- interstitial hydrogen in a monoclinic HfO2(010) stack between TiN(001) electrodes, enriched by 7.5 O per nm², depth in electrode 3.9 Å (from interface 2), sheet density 9.4×10¹³ cm⁻²: DFT-r2SCAN (remark: one site in one model; only metastable here; only its sign was checked against measurements) electron barrier shift (positive for an increase in effective work function) -0.03 eV